{"compound": "inward diffusion of H at the Si-terminated (10-11) facet of the hexagonal phase of MoSi2", "system": "θ_H = 1.4 atoms/nm², lowest surface minimum → lowest subsurface minimum ≤ 2.15 Å deep", "method": "r2SCAN+rVV10 on rescaled rev-vdW-DF2 geometries", "remark": "not checked against measurements", "overall electronic energy barrier (w/o ZPVE) [eV]": 1.20}
{"compound": "5-fold site on the ScF3(100) surface", "system": "ligand transfer F* + BBr3 → Br* + BFBr2, which hands Br to a top Sc atom (originally bonded to 5 F), 1.62 nm² slab cell", "method": "ωB97M-V//r2SCAN+rVV10", "remark": "r2SCAN+rVV10 missed its lab check on barriers; a higher saddle may lie on the way; a lower path may exist; a more strongly bound state lies off this path; the saddle covers only a later part of the step", "effective activation energy E_a,eff (largest uphill climb from any state to a later one, desorption included) [eV]": 1.46}
{"compound": "LaF3(0001) surface", "system": "ligand transfer F* + HI → I* + HF, which hands I to a top La atom (originally bonded to 9 F), 1.33 nm² slab cell", "method": "ωB97M-V//r2SCAN+rVV10", "remark": "r2SCAN+rVV10 missed its lab check on barriers; a higher saddle may lie on the way; a lower path may exist; a more strongly bound state lies off this path; other bonds change too; the saddle may be that of another motion", "effective activation energy E_a,eff (largest uphill climb from any state to a later one, desorption included) [eV]": 0.49}
{"compound": "inward hopping of O at the Rh (111) facet", "system": "O_ads → O_sub for the weakest-bound of 8 adatoms per cell (14.2 atoms nm⁻²), minimum-energy sites, subsurface site taken within the first 2.15 Å, coadsorbates staying on the surface", "method": "rev-vdW-DF2", "remark": "not checked against measurements; the saddle leads to a state with a displaced host atom", "overall electronic energy barrier (w/o ZPVE) [eV]": 2.50, "zero-point energy correction to the barrier [eV]": -0.05, "attempt frequency ν_0 (T = 300 °C) [s⁻¹]": 1.3e+13}
{"compound": "β-Si3N4(0001) with surface group densities of 6.0 nm⁻² for OH and 6.0 nm⁻² for NH", "system": "etch step (*N)2Si(OH)2 + H2O(g) + H2O(g) → (*N)Si(OH)3 + *NH + H2O(g) (H2O breaking the Si-N back bond, with a second H2O as the proton's relay; once the site has reacted with 1 H2O; the site also has a dative bond to *NH2), A_cell = 1.50 nm²", "method": "RPBE//r2SCAN+rVV10", "remark": "r2SCAN+rVV10 missed its lab check on barriers; a better way to the gas may need less; a higher saddle may lie on the way; includes the relief of any strain from the step before; the saddle covers only part of the step; the surface is metastable, as it has a lower form", "largest forward energy span between any two states of the reaction profile, including desorption [eV]": 1.68}
{"compound": "in-diffusion of B at Ni-terminated δ-Ni2Si(100)", "system": "axes b < a < c, 1.9 B atoms/nm², from its most stable site on the surface to that up to 2.15 Å deep", "method": "rev-vdW-DF2", "remark": "not checked against measurements", "overall electronic energy barrier (w/o ZPVE) [eV]": 0.68, "zero-point energy correction to the barrier [eV]": 0.01, "attempt frequency ν_0 (T = 300 °C) [s⁻¹]": 3.9e+12}
{"compound": "OH-covered bixbyite In2O3(111), bridging OH site density 3.4 per nm²", "system": "reaction O-H* + O-In(NMe2)2* → (O)2In(NMe2)* + HNMe2 (later ligand exchange; following O-H* + In(NMe2)3 → O-In(NMe2)2* + HNMe2; the grafted In is bonded to two O of the surface), in-plane supercell area 1.78 nm²", "method": "HSE06-D3(BJ)//r2SCAN+rVV10", "remark": "r2SCAN+rVV10 missed its lab check on barriers; other bonds change too; the path ends above the lowest product, and the step's own rise may be far lower", "maximum uphill energy along the full pathway through desorption, from any state to any later one [eV]": 2.30}
{"compound": "(111) surface of germanium with one H atop every top-layer Ge atom", "system": "etch step (*Ge)Ge(OH)3 + H(g) → *Ge• + GeH(OH)3(g) (H• breaking the last Ge-Ge back bond), 1.25 nm² slab cell", "method": "HSE06-D3(BJ)//r2SCAN+rVV10 with a ωB97M-V cluster correction", "remark": "r2SCAN+rVV10 missed its lab check on barriers; no saddle was found; semilocal DFT tends to lower or remove radicals' barriers", "effective activation energy E_a,eff (largest uphill climb from any state to a later one, desorption included) [eV]": 0.39}
{"compound": "TaN(0001) (θ phase), NH-terminated with every next-layer N site filled by NH", "system": "reaction N-TaCl4* + H → N-TaCl3* + HCl (ligand's removal by a hydrogen atom; following N-H* + TaCl5 → N-TaCl4* + HCl; the grafted Ta is bonded to one N of the surface), in-plane supercell area 0.89 nm²", "method": "r2SCAN+rVV10", "remark": "not checked against measurements; a structure isn't fully relaxed; its electronic state is in doubt", "maximum uphill energy along the full pathway through desorption, from any state to any later one [eV]": 0.57}
{"compound": "inward migration of O at the IrSi(011) surface with Si termination", "system": "b < a < c setting, least strongly bound atom of a 10.2 nm⁻² O adlayer (8/cell), the rest staying adsorbed, lowest-energy surface site → lowest-energy site ≤ 2.15 Å deep", "method": "RPBE on rescaled rev-vdW-DF2 geometries", "remark": "not checked against measurements; the layer reconstructs the surface, and other reconstructions may be lower; a whole plane shifted sideways, so it may depend on the slab's size; the highest saddle may be that of a move along the surface; the saddle leads to a state with a displaced host atom", "overall electronic energy barrier (w/o ZPVE) [eV]": 2.55}
{"compound": "TMS-functionalized amorphous SiO2 with 2.1 O-TMS groups/nm² and 2.1 OH groups/nm²", "system": "etch step (*O)3Si(OSi(CH3)3) + HF(g) + NH3(g) → (*O)2SiF(OSi(CH3)3) + *OH + NH3(g) (HF breaking the Si-O back bond, with NH3 as the proton's relay), at the Si atom initially coordinated to four O atoms at 1.59, 1.61, 1.65 and 1.65 Å, breaking the 1.61 Å bond, 1.45 nm² supercell", "method": "HSE06-D3(BJ)//r2SCAN+rVV10", "remark": "r2SCAN+rVV10 missed its lab check on barriers; a better way to the gas may need less; one patch of a glass that a learned potential made; one site of one small amorphous model", "largest forward energy span between any two states of the reaction profile, including desorption [eV]": 1.33}
{"compound": "N diffusion away from the bulk at the Sc-terminated ScSi(010) surface", "system": "axes c < a < b, the most weakly bound atom of an adsorbed layer of 10.3 N atoms/nm² (6 per cell), with the others left on the surface, from its most stable site up to 2.15 Å deep to that on the surface", "method": "RPBE on rescaled rev-vdW-DF2 geometries", "remark": "not checked against measurements", "overall electronic energy barrier (w/o ZPVE) [eV]": 1.29}
{"compound": "Ru(10-10) whose terrace holds 9.8 O atoms per nm²", "system": "etch step *RuO + *O → RuO2(g) (the Ru is an adatom, and takes O from the terrace), 0.92 nm² slab cell", "method": "RPBE//r2SCAN+rVV10", "remark": "not checked against measurements; a structure isn't fully relaxed; another form of the site takes a further ligand with no barrier; its electronic state is in doubt; r2SCAN+rVV10's magnetism here may be an artefact; the open-shell product is less sure", "effective activation energy E_a,eff (largest uphill climb from any state to a later one, desorption included) [eV]": 1.08}
{"compound": "outward diffusive transport of N at the mixed Si–Ti termination of TiSi(210)", "system": "axes b < c < a, the most weakly bound atom of an adsorbed layer of 10.3 N atoms/nm² (10 per cell), with the others left on the surface, from its most stable site up to 2.15 Å deep to that on the surface", "method": "RPBE on rescaled rev-vdW-DF2 geometries", "remark": "not checked against measurements; the layer reconstructs the surface, and other reconstructions may be lower", "overall electronic energy barrier (w/o ZPVE) [eV]": 1.76}
{"compound": "F-covered monoclinic ZrO2(-111), 18.0 F atoms/nm²", "system": "ligand transfer F* + AlCl(CH3)2 → Cl* + AlF(CH3)2, which hands Cl to a top Zr atom (originally bonded to 5 F and 3 O; already with 2 Cl in place of as many F), 1.33 nm² slab cell", "method": "r2SCAN+rVV10", "remark": "this method missed its lab check on barriers; a more strongly bound state lies off this path; the ligand ends on another atom; the starting surface has a lower form; the surface is metastable, as it has a lower form", "effective activation energy E_a,eff (largest uphill climb from any state to a later one, desorption included) [eV]": 1.61}
{"compound": "hydroxylated β-Ga2O3(010) with 5.8 μ1-OH and 5.8 μ-OH per nm²", "system": "etch step *Ga + *OH + HCl(g) + H2O(g) → *Ga-Cl + H2O(g) + H2O(g) (HCl turning OH into H2O, with H2O as the proton's relay), A_cell = 1.37 nm²", "method": "RPBE//r2SCAN+rVV10", "remark": "not checked against measurements; a better way to the gas may need less; no saddle was found; the barrier from the intact adsorbed state is unknown", "largest forward energy span between any two states of the reaction profile, including desorption [eV]": 0.89}
{"compound": "outward diffusion of O at the TiN(100) surface", "system": "the most weakly bound atom of an adsorbed layer of 5.6 O atoms/nm² (4 per cell), with the others left on the surface, from its most stable site up to 2.15 Å deep to that on the surface", "method": "r2SCAN+rVV10 on rescaled rev-vdW-DF2 geometries", "remark": "not checked against measurements; a host atom moved far off its site; a lower route may have been missed", "overall electronic energy barrier (w/o ZPVE) [eV]": 0.35}
{"compound": "inward hopping of S at the Ti (0001) facet", "system": "θ_S = 1.9 atoms/nm², lowest surface minimum → lowest subsurface minimum ≤ 2.15 Å deep", "method": "r2SCAN+rVV10 on rescaled rev-vdW-DF2 geometries", "remark": "not checked against measurements; magnetic, but relaxed without spin; a whole plane shifted sideways, so it may depend on the slab's size", "overall electronic energy barrier (w/o ZPVE) [eV]": 1.63}
{"compound": "inward diffusion of N at the ferromagnetic Ni(111) surface", "system": "N_ads → N_sub for the weakest-bound of 2 adatoms per cell (4.2 atoms nm⁻²), minimum-energy sites, subsurface site taken within the first 2.15 Å, coadsorbates staying on the surface", "method": "RPBE on rescaled rev-vdW-DF2 geometries", "remark": "not checked against measurements; the saddle leads to a state with another adatom moved", "overall electronic energy barrier (w/o ZPVE) [eV]": 1.18}
{"compound": "outward diffusion of N at the Si/Ti-terminated Ti5Si3(0001) surface", "system": "2.1 N atoms/nm², from its most stable site 2.15 to 4.3 Å deep to that up to 2.15 Å deep", "method": "r2SCAN+rVV10 on rescaled rev-vdW-DF2 geometries", "remark": "not checked against measurements; the slab may have a lower magnetic state", "overall electronic energy barrier (w/o ZPVE) [eV]": 3.48}
{"compound": "cubic (zinc-blende) ZnS(110) with one H2S per top Zn, 1/3 dissociated as SH + H", "system": "etch step *Zn + *SH + HF(g) + HF(g) → *Zn-F + HF(g) + H2S(g) (HF turning SH into H2S, with a second HF as the proton's relay), 1.22 nm² slab cell", "method": "r2SCAN+rVV10", "remark": "not checked against measurements; a better way to the gas may need less; a lower path may exist; other bonds change too; the products lie above the transition state; the reference surface relaxed to a lower form; the saddle covers only part of the step", "effective activation energy E_a,eff (largest uphill climb from any state to a later one, desorption included) [eV]": 1.93}
{"compound": "diffusion of O toward the bulk at the Al/Ru-terminated RuAl(110) surface", "system": "θ_O = 10.5 nm⁻² (8 atoms/cell), least-bound atom, IS: lowest subsurface minimum at depth ≤ 2.15 Å, FS: lowest minimum at depth 2.15–4.3 Å, rest of the adlayer still adsorbed", "method": "RPBE on rescaled rev-vdW-DF2 geometries", "remark": "not checked against measurements", "overall electronic energy barrier (w/o ZPVE) [eV]": 1.70}
{"compound": "m-HfO2(-111) surface with mixed hydroxylation, 2.3 bridging and 2.3 terminal OH per nm²", "system": "reaction O-H* + ZrCp(NMe2)3 → O-Zr(C5H5)(NMe2)2* + HNMe2 (first ligand exchange), in-plane supercell area 1.31 nm²", "method": "rev-vdW-DF2//r2SCAN+rVV10", "remark": "r2SCAN+rVV10 missed its lab check on barriers; no saddle was found; the barrier from the intact adsorbed state is unknown; the path ends above the lowest product, and the step's own rise may be far lower", "maximum uphill energy along the full pathway through desorption, from any state to any later one [eV]": 0.75}
{"compound": "inward hopping of N at the Cu (100) facet", "system": "N_ads → N_sub for the weakest-bound of 3 adatoms per cell (5.1 atoms nm⁻²), minimum-energy sites, subsurface site taken within the first 2.15 Å, coadsorbates staying on the surface", "method": "RPBE on rescaled rev-vdW-DF2 geometries", "remark": "not checked against measurements; metastable, as a structure with two adatoms bonded lies lower", "overall electronic energy barrier (w/o ZPVE) [eV]": 1.48}